Computed values

Q: What does DFT-r2SCAN give for Bi2Os2O7 pyrochlore?
A: The length of lattice vector a is 10.38 Å, the crystal density is 10.83 g/cm³ and the average nearest-neighbour interatomic distance is 2.071 Å.